Simulation summary

ordered BaS0.25Se0.75 (#123) / DFT-LDA (remark: doubtful) / effective mass of electrons 0.37 m_e
HgInBr (#216) / DFT (PBEsol) (remark: doubtful: the gap is so narrow that the bands may be inverted) / effective mass of electrons 0.34 m_e
LuBr2I (#63) / DFT (PBEsol) / effective mass of electrons 0.68 m_e
GeHfO3 (R3m) / r2SCAN meta-GGA / effective mass of electrons 0.64 m_e